Calculated properties

[r2SCAN meta-GGA] stannite Cu2MnSnS4(001) surface in I-42m, #121, half a layer of Cu termination above 2 S: Cu surface-atom displacement along the outward normal, referenced to the slab center = -1.10 Å
[r2SCAN meta-GGA] AlTa2O6 in P42/mnm, (100) surface, ending in O over 2 O: O surface-atom displacement along the outward normal, referenced to the slab center = 0.03 Å
[r²SCAN+rVV10] Sb2Te3 in C2/m, (20-1) surface, ending in Te over Sb: Te surface-atom displacement along the outward normal, referenced to the slab center = 0.11 Å
[r2SCAN meta-GGA] Cu2CdGeSe2S2(101) surface in C2, #5, CuS termination above CdGeSe2: Cu surface-atom displacement along the outward normal, referenced to the slab center = -0.56 Å, S surface-atom displacement along the outward normal, referenced to the slab center = 0.04 Å